First-principles data

## Al1 Ca3 Mg2 (Cmmm)
r²SCAN results
E_f: -0.13 eV per atom

## Bi1 Cl6 Np1 (R-3)
r2SCAN+rVV10 results
E_f: -1.81 eV per atom

## Co1 Sn2 Zr2 (C2/m)
r²SCAN results
E_f: -0.44 eV per atom

## Al1 Cu1 Ge2 La1 (I-4m2)
r²SCAN results
E_f: -0.53 eV per atom

## Ag2 Cu1 F4 (Cmmm)
r²SCAN results
E_f: -1.40 eV per atom

## Hf2 Pd1 Pt1 (Amm2)
r²SCAN results
E_f: -0.96 eV per atom

## Na4U3NpN8 (R-3m)
r²SCAN results
E_f: -1.24 eV per atom

## In2 Mn1 O8 Pu1 (Cmmm)
r²SCAN results
E_f: -2.08 eV per atom

## C1 Zr2 (P4_2/mnm)
r²SCAN results
E_f: -0.67 eV per atom

## Ce4OS4Cl2 (Cmc21)
r²SCAN results
E_f: -2.71 eV per atom

## Hf1 Mn1 Rh2 (P4/mmm)
r²SCAN results
E_f: -0.79 eV per atom

## Mg3Bi (I4/mmm)
r²SCAN results
E_f: -0.09 eV per atom